Task: estimate the GGA-PBEsol result for rhombohedral ScCuO2 ((11-20) biaxial strain, ε = +4.5%) (remark: doubtful).
Answer: direction-averaged hole mass mh (harmonic mean) 0.981 mₑ

Q: What does r²SCAN give for NbMoAl6 in P4/mmm, no. 123 (-4.5% uniaxial strain parallel to [001])?
A: The average lateral strain is 1.029 %.

Task: estimate the HSE06+D3(BJ) result for HfTaNb2S8 in C2/m, no. 12 ((100) biaxial strain, ε = +3%).
Answer: mean density of states in a window of roughly ±0.4 eV centred on EF 0.329 states/eV per atom

Q: What does r²SCAN0 give for PtI2Br in C2/c (+2% biaxial strain in the (001) plane, other dimensions held)?
A: The computed electronic band gap is 1.88 eV.

Task: estimate the r²SCAN result for Au8InSn2 in C2/m, no. 12.
Answer: mean density of states in a window of roughly ±0.4 eV centred on EF 0.320 states/eV per atom

Task: estimate the PET-OMat-S (machine-learned potential) result for URhIn in P-62m (remark: doubtful: it relaxed to a cell whose proportions differ from the given one's by over 8%).
Answer: atomic volume 21.2 Å³/atom

Q: What does GGA-PBEsol give for MoIr3Ni2 in C2/m, no. 12?
A: The density is 16.61 g/cc, the average nearest-neighbor distance ⟨dNN⟩ is 2.598 Å, the a-axis lattice constant is 8.685 Å, the cell length b is 2.692 Å, the c lattice constant is 7.452 Å and the interaxial angle β in the conventional cell is 114.9 degrees.

Task: estimate the MS2 result for SrCd3Ga2 in P6/mmm.
Answer: formation energy from the elements -0.20 eV per atom